When the (100) facet of La-Ir-Au-Ga compound LaIrAuGa2 (P4/nmm) (film thickness 6.4 Å) is calculated with vdW-DF-C09, the mean density of states in a window of roughly ±0.2 eV centred on EF is 0.576 states/eV per atom.